DFT results

Q: What does r2SCAN give for Sr2CuGe2Si [Fmmm]?
A: The elastic shear modulus is 48.5 GPa, the Young's modulus of elasticity is 115 GPa, the negative ratio of transverse to axial strain is 0.19, the theoretical density is 4.87 g/cm3, the hydrostatic bulk modulus is 59.2 GPa and the elastic anisotropy index Aᵁ is 0.40.